DFT results

* reactant complex (RC) for HfCl4 + (CH3)2NNH2 → Hf(CH3N(CH3)NH)Cl3 + HCl (protolysis, gas phase), in the singlet electronic state: PW6B95-D3(BJ)//ωB97X-D3(BJ) (remark: not checked against measurements) enthalpy at 298 K with respect to the infinitely separated reactants -105.6 kJ/mol
* precursor complex in the gas-phase ligand metathesis of AlH(CH3)Cl with BH3 giving AlH2Cl and BH2CH3, in the singlet electronic state: PW6B95-D3(BJ)//ωB97X-D3(BJ) (remark: not checked against measurements) enthalpy at 298 K with respect to the infinitely separated reactants -170.2 kJ/mol
* precursor complex for gas-phase protolysis, Ti(N(CH3)2)4 + H2O2 → Ti(N(CH3)2)3(OOH) + HN(CH3)2, in the singlet electronic state: PBE0-D3(BJ)//ωB97X-D3(BJ) (remark: not checked against measurements) enthalpy at 298 K with respect to the infinitely separated reactants -34.5 kJ/mol
* gas-phase reactant complex of WOF4 + CH3CH(CH3)OH -> WO(CH3CH(CH3)O)F3 + HF (protolysis), in the singlet electronic state: PW6B95-D3(BJ)//ωB97X-D3(BJ) (remark: not checked against measurements) enthalpy at 298 K with respect to the infinitely separated reactants -89.6 kJ/mol
* product complex of the gas-phase protolysis Pt(CH3)3Cp + HI → Pt(CH3)3I + CpH, in the singlet electronic state: PBE0-D3(BJ)//ωB97X-D3(BJ) (remark: not checked against measurements) enthalpy at 298 K with respect to the infinitely separated reactants -59.3 kJ/mol
* an intermediate of the gas-phase oxidative addition NbHCp2 + SiH4 → NbH2(SiH3)Cp2, triplet, with both the old and the new bonds: PBE0-D3(BJ)//ωB97X-D3(BJ) (remark: not checked against measurements) enthalpy at 298 K with respect to the infinitely separated reactants 55.1 kJ/mol
* reactant complex of the gas-phase protolysis Rh(acac)(cod) + H2O2 → Rh(OOH)(cod) + Hacac, singlet; Hacac: acetylacetone (enol), acac: acetylacetonate, cod: 1,5-cyclooctadiene: ωB97M-V//ωB97X-D3(BJ) (remark: not checked against measurements) enthalpy at 298 K with respect to the infinitely separated reactants -31.3 kJ/mol
* reactant complex for gas-phase abstraction from Al(C2H5)3 by atomic fluorine to give Al(C2H4)(C2H5)2 and HF, multiplicity: doublet: r²SCAN-D4//ωB97X-D3(BJ) (remark: not checked against measurements) enthalpy at 298 K with respect to the infinitely separated reactants -414.7 kJ/mol